With ωB97M-V//ωB97X-D3(BJ), we obtain for the reactant complex of the gas-phase reaction Mo(MeCp)(CO)2(NO) + SiH(NH2)3 → MoH(CO)2(NO) + Si(NH2)3(cyclo[C(CH3)CHCHCHCH]) (singlet; second reactant: a molecular model of a hydride on nitride; surface modeled: silicon nitride) (remark: not checked against measurements) a H_rel (298 K, separated reactants as zero) of -20.6 kJ mol⁻¹. Calculations on a C atom (bonded to 3 H and C) of intact adsorbed acetic acid on clean NiSi(010) slab (Miller indices referred to the Pnma cell with b shortest) (coverage 0.89 per nm²) with PBEsol ΔSCF on r²SCAN+rVV10 geometries (remark: its lab check passed, but had no case like this; the thin slab distorts; the surface is metastable, as it has a lower form; at best metastable, as a reacted form is lower) yield a BE(C 1s) relative to the Fermi edge with single-line experimental calibration of 284.73 eV. Calculations on an adlayer of CH3CH(CH3)O on N/Ti-terminated TiN(100) (1.07 nm² cell) with RPBE//rev-vdW-DF2 (remark: not checked against measurements; a forced packing, past saturation) yield an integral formation energy per adsorbate at 7.5 nm⁻² coverage, vs. CH₄(g), H₂O(g) and H₂(g) of 4.04 eV. Calculations on the gas-phase dissociation SbMe2(NHMe) → SbMe(NHMe) + CH3 with ωB97M-V//ωB97X-D3(BJ) (remark: not checked against measurements) yield an energy required to break the bond at T = 0 K of 2.45 eV. With RPBE//rev-vdW-DF2, we obtain for CH3CH adsorbed on Si-terminated C49-TiSi2(021) (axes a < c < b) (remark: the same calculation in rev-vdW-DF2 missed its lab check) a formation energy ΔE_f with respect to gaseous CH₄ and H₂ of 1.98 eV. Calculations on the band of the rock of NH2 bonded to Si (4 modes per cell) at the reacting site before the step N-H* + Hf(MeCp)2Me(OMe) → N-Hf(MeCp)2(OMe)* + CH4 on β-Si₃N₄(0001) with 6.0 NH₂/nm² and 6.0 NH/nm² (1.5 nm² cell) with r²SCAN+rVV10 (remark: not checked against measurements) yield an IR intensity per cell from the dynamic dipole normal to the surface of 5.7 km/mol. Calculations on isolated Li atom on a suspended pristine 1T-ZrS₂ monolayer with RPBE on r²SCAN+rVV10 geometries (remark: the same calculation in r2SCAN+rVV10 missed its lab check) yield a maximum binding energy over all sites, relative to the free atom (positive = bound) of 2.83 eV. With rev-vdW-DF2, we obtain for isolated fluorine adatom on an unsupported 2H-MoS₂ monolayer a favored charge state with the Fermi energy at the gap centre of 0.00 e. With HISS + transition-state theory with a kT/h prefactor, we obtain for a regular O atom near the interface of HfO2/SiO2 on Si(001) (1.0 Å into the amorphous SiO2 from interface 1, the upper (001) face of Si against SiO2, total charge +1, reaction: H in a bond of the channel → H on the interface's O) (remark: one path at one site in one model; the reactants have a lower arrangement; not checked against measurements) a base-10 logarithm of the zero-point-corrected forward rate in s⁻¹ at 125 °C of -4.7 and a base-10 logarithm of the zero-point-corrected forward rate in s⁻¹ at 400 °C of 2.7. With scalar-relativistic LDA, we obtain for the phosphorus–iodine neutral-atom pair in isolation (lowest electronic state found, relative to the separate atoms) (remark: not checked against measurements) a pair interaction energy at an interatomic distance of 0.6 Å of 865.6 eV, a pair interaction energy at an interatomic distance of 0.7 Å of 523.0 eV, a pair interaction energy at an interatomic distance of 0.8 Å of 324.0 eV, a pair interaction energy at an interatomic distance of 0.9 Å of 209.9 eV, a pair interaction energy at an interatomic distance of 1 Å of 140.9 eV and a pair interaction energy at an interatomic distance of 1.1 Å of 96.24 eV. Calculations on a C atom (bonded to O and 2 C, and to Ru of the surface) of intact adsorbed hexafluoroacetylacetone (enol) on Ru(0001)-(2×2) with 0.25 ML of O in hcp sites (coverage 0.99 per nm²) with r²SCAN ΔSCF on r²SCAN+rVV10 geometries (remark: not checked against measurements) yield a core-level C 1s binding-energy shift (relative to C bonded to O and 2 C in gaseous Hhfac, 1.23, 1.43 and 1.54 Å from its heavy neighbours, after adding the adsorbate-free surface's work function) of -3.87 eV, an initial-state part of the C 1s shift (relative to C bonded to O and 2 C in gaseous Hhfac, 1.23, 1.43 and 1.54 Å from its heavy neighbours, after adding the adsorbate-free surface's work function) of -0.71 eV and a final-state (screening) part of the C 1s shift (relative to C bonded to O and 2 C in gaseous Hhfac, 1.23, 1.43 and 1.54 Å from its heavy neighbours, after adding the adsorbate-free surface's work function) of -3.16 eV. Calculations on InAs (#216) (in tension along [111], other stresses relaxed) with r2SCAN yield a deformation energy ΔE at 1% strain in tension of 0.8 meV/atom, a deformation energy ΔE at 2.5% strain in tension of 5.2 meV/atom, a deformation energy ΔE at 5% strain in tension of 20.3 meV/atom, a deformation energy ΔE at 7.5% strain in tension of 44.5 meV/atom, a deformation energy ΔE at 10% strain in tension of 76.6 meV/atom and a deformation energy ΔE at 12.5% strain in tension of 115.1 meV/atom.